{"formula": "cubic Ca2RuH6", "sg": "#225", "xc": "DFT-r2SCAN", "net moment [μB per atom]": 0.0}
{"formula": "Pb2Ti3O8", "sg": "C2/m", "xc": "r²SCAN+rVV10", "net moment [μB per atom]": 0.0}
{"formula": "orthorhombic Sr4GaSn3", "sg": "#38", "xc": "DFT-r2SCAN", "net moment [μB per atom]": 0.0}
{"formula": "orthorhombic AgAlTeS", "sg": "#24", "xc": "DFT-HSE06", "net moment [μB per atom]": 0.0}